DFT results

Crystal; Symmetry; System; Theory; Remark; top zone-centre optical mode [cm⁻¹]
TiRhCo₂ intermetallic; P4/mmm, #123; -; SevenNet-l3i5 (machine-learned potential); without LO-TO splitting; 239
BeHg₂Zn₂S₅ (beryllium mercury zinc sulfide); C222₁, #20; -; PET-OMAD-S (machine-learned potential); without LO-TO splitting; 519
C₈H₇BrS₂; P1̄, #2; -; rVV10; without LO-TO splitting; 3146
NbCrMo₄ intermetallic; Cmmm, #65; -; SevenNet-0 (machine-learned potential); without LO-TO splitting; 209
Ru₂Ir₂Co intermetallic; R3m, #160; -; MACE-MPA-0 (machine-learned potential); without LO-TO splitting; 216
Hg3Ga2O6; R-3c; -; SevenNet-0+D3(BJ) (machine-learned potential); without LO-TO splitting; 681
Sn₇S₂Se₂Te₃; C2/m, #12; -; PET-OMat-S (machine-learned potential); without LO-TO splitting; 167
Cs₂MgSi (cesium magnesium silicide); Cmcm, #63; -; MACE-MPA-0 (machine-learned potential); without LO-TO splitting; 336
HfPd₂In intermetallic; P4/mmm, #123; +0.75% [100] uniaxial strain; DFT (PBEsol); without LO-TO splitting; 165
Na₃CrBr₆ (sodium chromium bromide); P3̄1c, #163; -; DFT (PBEsol); without LO-TO splitting; 278
Ba₂Cu₄Sn₂SeS₅Te₂; P1, #1; -; PET-OMat-S+D3(BJ) (machine-learned potential); without LO-TO splitting; 329
Sr₂PtZn intermetallic; P2₁/m, #11; -; PET-OMat-S (machine-learned potential); without LO-TO splitting; 154
C₂₃H₁₁F₅O₂S₂; P1̄, #2; at p = 0.5 GPa; rVV10; without LO-TO splitting; 3188
TiCo₄Cu intermetallic; F4̄3m, #216; -; DFT (PBEsol); without LO-TO splitting; 436
C₄Cl₃CoO₄Ge; R3, #146; at p = 1.5 GPa; HSE06+D3(BJ); without LO-TO splitting; 2241
InGa5BAs7; R3m; -; PET-OMAD-S (machine-learned potential); without LO-TO splitting; 611
ZnAlPSe; R3m, #160; -; PBEsol+U; without LO-TO splitting; 436
BaAl₂Zr₂O₈ (barium aluminum zirconium oxide); P3̄, #147; -; DFT (PBEsol); without LO-TO splitting; 952
MgW₂O₆ (magnesium tungsten oxide); P3̄1m, #162; -; DFT (PBEsol); without LO-TO splitting; 724
NbPd₅Si (niobium palladium silicide); P4/mmm, #123; -; PET-OMat-S (machine-learned potential); without LO-TO splitting; 327
2H-LiTaSe2; P63/mmc; -; optB88-vdW; without LO-TO splitting; 412
NaBrF₆; R3̄m, #166; -; DFT (PBEsol); without LO-TO splitting; 563
Nb2V2C3; C2/m; -; MACE-MPA-0 (machine-learned potential); without LO-TO splitting; 672
In₃BN₂As₂; Cm, #8; -; SevenNet-l3i5 (machine-learned potential); without LO-TO splitting; 991
Zr₂TiZn₃ intermetallic; P4/mmm, #123; -; SevenNet-l3i5 (machine-learned potential); "doubtful: it relaxed to a cell whose proportions differ from the given one's by over 8%; without LO-TO splitting"; 199
Zn₂Cd₃S₃Te₂; R3m, #160; -; DFT (PBEsol); without LO-TO splitting; 309
GaAlPSb; P3m1, #156; under +2.25% shear between [0001] and [112̄0]; PET-MAD-S 1.6 (machine-learned potential); without LO-TO splitting; 414
RhCo₃Ni₂Ga₆ intermetallic; I4/mmm, #139; -; DFT (r2SCAN); "doubtful; without LO-TO splitting"; 254
Ta₅Pt intermetallic; C2/m, #12; -; EAM (force field); without LO-TO splitting; 163
Mg₄HgS₂Te₃; Cm, #8; -; MACE-MPA-0 (machine-learned potential); without LO-TO splitting; 336
LaZnP (lanthanum zinc phosphide); P6₃/mmc, #194; -; PET-OMAD-S (machine-learned potential); without LO-TO splitting; 323
LiH₃NCl; P2₁, #4; -; rev-vdW-DF2; without LO-TO splitting; 3427